{"compound": "BeCd₃Se₂Te₂", "space_group": "#35", "method": "DFT (LDA)", "reciprocal of the direction-averaged inverse hole effective mass [m_e]": 0.519}
{"compound": "cubic Cs₂AgTlCl₆", "method": "GAM", "ΔE_f [eV per atom]": -1.3}